Within AK13, a neutral mercury-site vacancy (VHg) in CdHgZn$_{2}$S$_{4}$ (I$\bar{4}$) (32-atom cell) (remark: doubtful: the moment doesn't fit the electron count, so bands are partly filled on this k-mesh) is found to have a total spin magnetic moment of the cell of 1.777 μB and a largest atomic spin magnetic moment of 0.257 μB. Zinc-site gold (AuZn) (site 2 of 2) in CdHgZnS$_{3}$ (Pmm2) (1 in 4) was studied in GGA-PBEsol (remark: doubtful), where its total spin magnetic moment of the cell equals 0.438 μB and its largest atomic spin magnetic moment equals 0.098 μB. Within r2SCAN meta-GGA, a neutral Al vacancy (5-fold site) in Al2O3 (P63/mmc) (40-atom cell) is found to have a total spin magnetic moment of the cell of 3 μB and a largest atomic spin magnetic moment of 0.459 μB. A neutral silicon-site vacancy (VSi) (site 2 of 5) in SnSi$_{11}$ (P31m) (36-atom cell) was studied in DFT-LDA (remark: doubtful), where its total spin magnetic moment of the cell equals 0.005 μB. Zirconium-site niobium (NbZr) in Tl$_{2}$ZrBr$_{6}$ (R$\bar{3}$) (1 in 4) was studied in GGA-PBEsol, where its total spin magnetic moment of the cell equals 1 μB and its largest atomic spin magnetic moment equals 0.974 μB. Gallium-site mercury (HgGa) in Mg$_{2}$GaPN$_{4}$ (Pmn2$_{1}$) (1 in 4) was studied in r2SCAN meta-GGA, where its total spin magnetic moment of the cell equals 1 μB and its largest atomic spin magnetic moment equals 0.313 μB. Within PBEsol+U+SOC, phosphorus-site molybdenum (MoP) in chalcopyrite-type CuPN$_{2}$ (25% Mo) is found to have a total spin magnetic moment of the cell of 0.942 μB and a highest atom-resolved orbital moment m$_{L}$ in absolute value of 0.045 μB. Oxygen-site carbon (CO) (2-fold site) in CuSiO$_{3}$ (Pmma) (1 in 24) was studied in r2SCAN+D3(BJ) (remark: not the ground state), where its total spin magnetic moment of the cell equals 10 μB and its largest atomic spin magnetic moment equals 0.889 μB. Selenium-site indium (InSe) in SeO$_{2}$ (P2$_{1}$2$_{1}$2$_{1}$) (1 in 8) was studied in mTASK, where its total spin magnetic moment of the cell equals 1 μB and its largest atomic spin magnetic moment equals 0.219 μB. Within GGA-PBEsol, copper-site chromium (CrCu) in AgCu$_{2}$BiF$_{8}$ (I422) (1 in 4) (remark: doubtful: the moment doesn't fit the electron count, so bands are partly filled on this k-mesh) is found to have a total spin magnetic moment of the cell of 6.127 μB and a largest atomic spin magnetic moment of 2.896 μB. Within N12-SX, a Cl-on-Ru substitution in C54 RuAl₂ (sublattice concentration 1/8) (remark: doubtful) is found to have a total spin magnetic moment of the cell of 0.499 μB and a largest atomic spin magnetic moment of 0.083 μB. As substituting for Te (site 1 of 4) in Cd10SSe5Te4 (P1) (1 in 8) was studied in BEEF-vdW (remark: doubtful: the moment doesn't fit the electron count, so bands are partly filled on this k-mesh), where its total spin magnetic moment of the cell equals 0.557 μB and its largest atomic spin magnetic moment equals 0.113 μB. Manganese-site chromium (CrMn) in Na$_{2}$MnSnSe$_{4}$ (I$\bar{4}$) (1 in 4) was studied in SOGGA (remark: doubtful: it relaxed to a cell whose proportions differ from the given one's by over 8%), where its total spin magnetic moment of the cell equals 1 μB and its largest atomic spin magnetic moment equals 4.109 μB. Aluminum-site zinc (ZnAl) (site 1 of 2) in RbAlS$_{2}$ (C2) (12.5% Zn) was studied in WC, where its total spin magnetic moment of the cell equals 0.985 μB and its largest atomic spin magnetic moment equals 0.150 μB. A neutral vanadium interstitial in KVS$_{2}$O$_{8}$ (C2/m) (36-atom cell) was studied in mBEEF, where its total spin magnetic moment of the cell equals 11 μB and its largest atomic spin magnetic moment equals 2.722 μB. Sulfur-site phosphorus (PS) in LaAsS (Pnma) (1 in 8) was studied in r2SCAN+D3(BJ)-ATM, where its total spin magnetic moment of the cell equals 1 μB and its largest atomic spin magnetic moment equals 0.475 μB. Within GGA-PBEsol, a neutral gallium-site vacancy (VGa) (site 4 of 4) in Ga$_{4}$Al$_{3}$N$_{7}$ (Cm) (28-atom cell) is found to have a total spin magnetic moment of the cell of 3 μB and a largest atomic spin magnetic moment of 0.507 μB. Within PBEsol+SOC, Cu substituting for Zn in Zn4B6O13 (I-43m) (1 in 8) is found to have a total spin magnetic moment of the cell of 0.988 μB, a largest atomic spin magnetic moment of 0.613 μB and a highest atom-resolved orbital moment m$_{L}$ in absolute value of 0.102 μB. Phosphorus-site sulfur (SP) in CuAl$_{3}$P$_{2}$Se$_{2}$ (P$\bar{4}$m2) (1 in 8) was studied in HSE06 hybrid DFT (remark: doubtful: a missing or small moment may come from starting with too little spin, or none), where its total spin magnetic moment of the cell equals 0.000 μB and its largest atomic spin magnetic moment equals 0.000 μB. Tantalum-site molybdenum (MoTa) in MgTa$_{2}$Pd$_{9}$ (P4/mmm) (1 in 8) was studied in r2SCAN meta-GGA (remark: doubtful), where its total spin magnetic moment of the cell equals 2.248 μB. Within HSE06 hybrid DFT, tin-site magnesium (MgSn) in hexagonal Fe$_{3}$Sn (1 in 6) (remark: doubtful) is found to have a total spin magnetic moment of the cell of 52.05 μB. Within r2SCAN+rVV10, boron-site cobalt (CoB) in cubic BAs (F$\bar{4}$3m) (1 in 27) is found to have a total spin magnetic moment of the cell of 2 μB and a largest atomic spin magnetic moment of 1.516 μB. Li$_{17}$CoO$_{18}$ (R3m) (far pair) was studied in r2SCAN+rVV10, where its total spin magnetic moment of the cell equals 10 μB and its largest atomic spin magnetic moment equals 3.023 μB. Within M11, In substituting for Pb (site 2 of 2) in LiTlPb2O6 (R3) (1 in 8) is found to have a total spin magnetic moment of the cell of 1 μB. Within GGA-PBEsol, titanium-site rhodium (RhTi) in ilmenite MgTiO$_{3}$ (1 in 8) is found to have a total spin magnetic moment of the cell of 1 μB and a largest atomic spin magnetic moment of 0.522 μB. Within HSE03, a neutral sulfur-site vacancy (v$_\text{S}$) (site 4 of 7) in W$_{3}$VS$_{7}$Te (P3m1) (36-atom cell) is found to have a total spin magnetic moment of the cell of 2.931 μB and a largest atomic spin magnetic moment of 0.998 μB. Vanadium-site germanium (Ge$_\text{V}$) in TaVO$_{5}$ (P4/nmm) (1 in 4) was studied in GGA-PBEsol, where its total spin magnetic moment of the cell equals 0.929 μB and its largest atomic spin magnetic moment equals 0.071 μB. Carbon-site germanium (GeC) in Cr$_{2}$GaC MAX phase (1 in 8) was studied in HSE06 hybrid DFT, where its total spin magnetic moment of the cell equals 33.9 μB and its largest atomic spin magnetic moment equals 2.624 μB. Within r2SCAN+rVV10, aluminum-site gold (AuAl) in AlN (Fm$\bar{3}$m) (1 in 16) is found to have a total spin magnetic moment of the cell of 2 μB and a largest atomic spin magnetic moment of 0.791 μB. Within r2SCAN meta-GGA, Al substituting for Ge in GeSiO4 (I-4) (1 in 5) is found to have a total spin magnetic moment of the cell of 1 μB and a largest atomic spin magnetic moment of 0.152 μB. Within r2SCAN+D3(BJ), aluminum-site carbon (CAl) in rhombohedral LaAlO$_{3}$ (1 in 8) is found to have a total spin magnetic moment of the cell of 1 μB and a largest atomic spin magnetic moment of 0.250 μB. Within TASK, Nb substituting for Si in beta-Sr2SiO4 (P21/c) (1 in 4) is found to have a total spin magnetic moment of the cell of 1.001 μB and a largest atomic spin magnetic moment of 0.591 μB.